DFT results

compound & system & method & remark & electron-impact total ionization cross section (TICS) at 50 eV [Å²] & electron-impact total ionization cross section (TICS) at 70 eV [Å²] & electron-impact total ionization cross section (TICS) at 100 eV [Å²] & electron-impact total ionization cross section (TICS) at 200 eV [Å²] & electron-impact total ionization cross section (TICS) at 500 eV [Å²] & electron-impact total ionization cross section (TICS) at 1000 eV [Å²] \\
\hline
gaseous RuCpMe(CO) & name: carbonyl(cyclopentadienyl)(methyl)ruthenium & binary-encounter-Bethe (BEB) theory on Hartree-Fock orbitals with an ωB97M-V threshold & not checked against measurements; Hartree-Fock's electronic state may differ from DFT's & 20.0 & 21.4 & 21.1 & 17.1 & 10.2 & 6.23 \\
gaseous TiCl(OMe)2 & name: chlorodimethoxotitanium & binary-encounter-Bethe (BEB) theory on Hartree-Fock orbitals with an ωB97M-V threshold & not checked against measurements; Hartree-Fock's electronic state may differ from DFT's & 14.8 & 15.8 & 15.6 & 12.7 & 7.62 & 4.66 \\
gaseous W(CO)5(PH3) & name: pentacarbonyl(phosphine)tungsten & binary-encounter-Bethe (BEB) theory on Hartree-Fock orbitals with an ωB97M-V threshold & not checked against measurements; its ionization threshold is unsure; Hartree-Fock's electronic state may differ from DFT's & 20.6 & 22.4 & 22.4 & 18.5 & 11.3 & 6.93 \\
gaseous W(C2H4)(CO)5 & name: pentacarbonyl(ethylene)tungsten & binary-encounter-Bethe (BEB) theory on Hartree-Fock orbitals with an ωB97M-V threshold & not checked against measurements; its ionization threshold is unsure; Hartree-Fock's electronic state may differ from DFT's & 20.6 & 22.6 & 22.7 & 19.0 & 11.6 & 7.17 \\
gaseous Al(vinyl)2 & name: divinylaluminium & binary-encounter-Bethe (BEB) theory on Hartree-Fock orbitals with an ωB97M-V threshold & not checked against measurements & 13.1 & 13.3 & 12.6 & 9.61 & 5.47 & 3.28 \\
gaseous Al(EtCp)Me & name: (ethylcyclopentadienyl)(methyl)aluminium & binary-encounter-Bethe (BEB) theory on Hartree-Fock orbitals with an ωB97M-V threshold & not checked against measurements & 21.6 & 22.4 & 21.5 & 16.6 & 9.60 & 5.78 \\
gaseous Fe(NO) & name: nitrosyliron & binary-encounter-Bethe (BEB) theory on Hartree-Fock orbitals with an ωB97M-V threshold & not checked against measurements; its ionization threshold is unsure; Hartree-Fock's electronic state may differ from DFT's; a ground state's spin is unsure; spin-contaminated & 5.99 & 6.36 & 6.35 & 5.42 & 3.48 & 2.20 \\
gaseous Ru(CO)4(NCMe) & name: (acetonitrile)tetracarbonylruthenium & binary-encounter-Bethe (BEB) theory on Hartree-Fock orbitals with an ωB97M-V threshold & not checked against measurements; Hartree-Fock's electronic state may differ from DFT's & 19.3 & 21.3 & 21.6 & 18.2 & 11.2 & 6.95 \\
gaseous GaMe2 & name: dimethylgallium & binary-encounter-Bethe (BEB) theory on Hartree-Fock orbitals with an ωB97M-V threshold & not checked against measurements & 9.14 & 9.51 & 9.15 & 7.24 & 4.37 & 2.72 \\
gaseous AlMe(OMe) & name: methoxo(methyl)aluminium & binary-encounter-Bethe (BEB) theory on Hartree-Fock orbitals with an ωB97M-V threshold & not checked against measurements & 10.1 & 10.5 & 10.1 & 7.96 & 4.64 & 2.80 \\
gaseous SiCpMe2 & name: (cyclopentadienyl)dimethylsilicon & binary-encounter-Bethe (BEB) theory on Hartree-Fock orbitals with an ωB97M-V threshold & not checked against measurements & 19.5 & 20.3 & 19.5 & 15.2 & 8.77 & 5.28 \\
gaseous SiH2(NEtMe) & name: (ethylmethylamido)dihydridosilicon & binary-encounter-Bethe (BEB) theory on Hartree-Fock orbitals with an ωB97M-V threshold & not checked against measurements & 13.6 & 14.3 & 13.8 & 10.7 & 6.20 & 3.74 \\
gaseous BF2(OH2) & name: aquadifluoroboron & binary-encounter-Bethe (BEB) theory on Hartree-Fock orbitals with an ωB97M-V threshold & not checked against measurements & 4.76 & 5.53 & 5.83 & 5.22 & 3.38 & 2.14 \\
gaseous TiCpH2 & name: (cyclopentadienyl)dihydridotitanium & binary-encounter-Bethe (BEB) theory on Hartree-Fock orbitals with an ωB97M-V threshold & not checked against measurements; Hartree-Fock's electronic state may differ from DFT's & 15.3 & 15.9 & 15.3 & 12.0 & 7.02 & 4.25 \\
gaseous Al(NEt2)2 & name: bis(diethylamido)aluminium & binary-encounter-Bethe (BEB) theory on Hartree-Fock orbitals with an ωB97M-V threshold & not checked against measurements & 27.2 & 28.8 & 28.0 & 22.1 & 12.9 & 7.77 \\
gaseous AlMe(vinyl) & name: methyl(vinyl)aluminium & binary-encounter-Bethe (BEB) theory on Hartree-Fock orbitals with an ωB97M-V threshold & not checked against measurements & 11.3 & 11.5 & 10.9 & 8.24 & 4.67 & 2.79 \\